Simulation summary

Formula & Space group & Method & N(E) within ~0.2 eV of EF [states/eV per atom] & Spin polarization near the Fermi level [%] & Largest atomic spin magnetic moment [Bohr magnetons] \\
\hline
trigonal Co7Ni2Pd & P3m1, no. 156 & r2SCAN & 0.714 & -62.15 & 1.966 \\